Crystal; Symmetry; Case; Theory; Result
hexagonal niobium(IV) telluride; P-6m2; uniaxially strained by -3% along [1-100]; r2SCAN+D3(BJ); "electronic DOS in a window of about ±0.4 eV centered on the Fermi energy 0.745 states/eV per atom; strain energy Es 6.783 meV per atom; uniaxial stress (tension positive) -2.860 GPa"
tetragonal TiNbW2Ru4Co8; I4mm; -; r2SCAN; electronic DOS in a window of about ±0.4 eV centered on the Fermi energy 0.862 states/eV per atom
rhombohedral Mo6Co7; R-3m; pressurized to 1.5 GPa; N12; "electronic DOS in a window of about ±0.4 eV centered on the Fermi energy 1.229 states/eV per atom; electron spin polarization in an energy window around EF -4.64 %; maximum local spin moment 0.832 μB"
monoclinic N2Te3O; Cc; -; PBEsol+D3(BJ); electronic DOS in a window of about ±0.4 eV centered on the Fermi energy 0.220 states/eV per atom
monoclinic Ba3HfZr2As6; C2/m; -; r2SCAN+SOC; electronic DOS in a window of about ±0.4 eV centered on the Fermi energy 0.157 states/eV per atom
tetragonal FeCo2Ni9; P4/mmm; pressurized to 4 GPa; MS-B86bl; "electronic DOS in a window of about ±0.4 eV centered on the Fermi energy 0.920 states/eV per atom; electron spin polarization in an energy window around EF -67.71 %; maximum local spin moment 3.032 μB"
TiMo3SSe7; Pm; -; vdW-DF2; electronic DOS in a window of about ±0.4 eV centered on the Fermi energy 0.444 states/eV per atom
trigonal VSn3S7Se; P3m1; -; PBEsol; "electronic DOS in a window of about ±0.4 eV centered on the Fermi energy 0.309 states/eV per atom; electron spin polarization in an energy window around EF 70.85 %; maximum local spin moment 1.667 μB"
monoclinic Ti4S2Te3Se3; Pm; using the W4S2Te3Se3 cell parameters; r2SCAN; electronic DOS in a window of about ±0.4 eV centered on the Fermi energy 0.649 states/eV per atom
trigonal In2Al4N5As; P3m1; using the Ga2Al4N5As cell parameters; r2SCAN+rVV10; electronic DOS in a window of about ±0.4 eV centered on the Fermi energy 0.079 states/eV per atom
monoclinic TaMo3Se6Te2; Cm; -; rVV10; electronic DOS in a window of about ±0.4 eV centered on the Fermi energy 0.415 states/eV per atom
orthorhombic MgHf4TiNi6; Imm2; under biaxial strain of -0.5% in the (001) plane; vdW-DF2; electronic DOS in a window of about ±0.4 eV centered on the Fermi energy 0.817 states/eV per atom
rhombohedral Ti6Cr7; R-3m; -; r2SCAN; electronic DOS in a window of about ±0.4 eV centered on the Fermi energy 0.957 states/eV per atom
tetragonal URuGa5; P4/mmm; -; PBEsol+SOC; "electronic DOS in a window of about ±0.4 eV centered on the Fermi energy 0.851 states/eV per atom; maximum local spin moment 1.287 μB; magnitude of the largest atomic orbital magnetic moment 1.423 μB"
tetragonal SRO327; -; under biaxial strain of -1% in the (110) plane; r2SCAN+D3(BJ); "electronic DOS in a window of about ±0.4 eV centered on the Fermi energy 0.248 states/eV per atom; electron spin polarization in an energy window around EF -81.74 %; maximum local spin moment 1.248 μB"
Co4Pd4Pt5; I4/m; -; r2SCAN; "electronic DOS in a window of about ±0.4 eV centered on the Fermi energy 0.790 states/eV per atom; electron spin polarization in an energy window around EF -50.24 %; maximum local spin moment 2.290 μB"
tetragonal HfZr2Ag3; I4/mmm; -; PBEsol; electronic DOS in a window of about ±0.4 eV centered on the Fermi energy 0.943 states/eV per atom
hexagonal W3TiSe8; P-6m2; -; GFN1-xTB (tight binding); electronic DOS in a window of about ±0.4 eV centered on the Fermi energy 0.323 states/eV per atom
cubic Zr4Ni7Ge6; Im-3m; -; TPSS; electronic DOS in a window of about ±0.4 eV centered on the Fermi energy 0.768 states/eV per atom
Sc8Ru6CoRh; Cmmm; -; PBEsol; electronic DOS in a window of about ±0.4 eV centered on the Fermi energy 0.783 states/eV per atom
monoclinic NbZrV2Se8; P2/m; pressurized to 1 GPa; r2SCAN+D3(BJ); "electronic DOS in a window of about ±0.4 eV centered on the Fermi energy 0.479 states/eV per atom; electron spin polarization in an energy window around EF 49.45 %; maximum local spin moment 1.474 μB"
orthorhombic Ni6Pd2Sn3Sb; Pmm2; uniaxially strained by +0.5% along [001]; HSE06; "electronic DOS in a window of about ±0.4 eV centered on the Fermi energy 0.434 states/eV per atom; strain energy Es 0.207 meV per atom; uniaxial stress (tension positive) 0.653 GPa"
tetragonal YScZr6Cu4; I4mm; -; r2SCAN+SOC; electronic DOS in a window of about ±0.4 eV centered on the Fermi energy 0.882 states/eV per atom
PbGe14Si; P3m1; at 2 GPa; LDA; electronic DOS in a window of about ±0.4 eV centered on the Fermi energy 0.102 states/eV per atom